Rh2MnGa (space group Fm-3m), on the lattice of Co2MnGa
functional: LAK
mean density of states in a window of roughly ±0.2 eV centred on EF: 0.461 states/eV per atom
average band velocity magnitude at EF: 3.060 10⁵ m/s
spin polarisation in the vicinity of the Fermi level: 78.01 %
max. atomic spin moment ms: 3.486 Bohr magnetons

BaCaMn4Sb4 (space group Pm)
functional: WC
mean density of states in a window of roughly ±0.2 eV centred on EF: 0.815 states/eV per atom
spin polarisation in the vicinity of the Fermi level: -17.57 %
max. atomic spin moment ms: 2.676 Bohr magnetons

W5Al2C3 (space group #166), at 5 GPa
functional: DFT (r2SCAN)
mean density of states in a window of roughly ±0.2 eV centred on EF: 0.599 states/eV per atom

LaPtNiIn2 (space group #129)
functional: DFT (r2SCAN)
remark: doubtful
mean density of states in a window of roughly ±0.2 eV centred on EF: 0.716 states/eV per atom

Ta2C (space group #140)
functional: vdW-DF3-opt2
mean density of states in a window of roughly ±0.2 eV centred on EF: 0.461 states/eV per atom